{"formula": "intragranular diffusion of Cl in bulk Ir", "xc": "r²SCAN", "remark": "this method missed its lab check", "energy of the substitutional Cl above the most stable state of Cl there [eV]": 0.20, "energy of the pair of substitutional Cl and a vacancy on Ir sites above the most stable state of Cl there [eV]": 0.00}
{"formula": "Cl diffusion along the coincidence interface of Rh(111) with Si-terminated 3C-SiC(111)", "case": "matched at 4:3 surface cells, rotated by 30°, SiC strained by 0.7% and 0.7%", "xc": "GGA-PBEsol", "remark": "the same calculation in r2SCAN missed its lab check; an idealized interface", "energy of the substitutional Cl above the most stable state of Cl there [eV]": 0.00, "energy of the pair of substitutional Cl and a vacancy on Rh sites above the most stable state of Cl there [eV]": 0.21, "energy of the Cl interstitial or interstitialcy above the most stable state of Cl there [eV]": 1.97}
{"formula": "interphase-boundary diffusion of Cl along coincidence-matched Rh(111)/Al-terminated α-Al2O3(0001)", "case": "3:1 supercell match, relative rotation 30°, with the strain (-2.2% and -2.2%) applied to Al2O3", "xc": "r²SCAN", "remark": "this method missed its lab check; an idealized interface; the cell's two interfaces act on each other across the thin layer", "energy of the substitutional Cl above the most stable state of Cl there [eV]": 0.80, "energy of the pair of substitutional Cl and a vacancy on Rh sites above the most stable state of Cl there [eV]": 0.00}
{"formula": "grain-boundary diffusion of Cl in the bcc Mo Σ13 (431)[-111] symmetric tilt boundary", "xc": "r²SCAN", "remark": "this method missed its lab check", "energy of the substitutional Cl above the most stable state of Cl there [eV]": 0.17, "energy of the pair of substitutional Cl and a vacancy on Mo sites above the most stable state of Cl there [eV]": 0.40, "energy of the Cl interstitial or interstitialcy above the most stable state of Cl there [eV]": 0.00}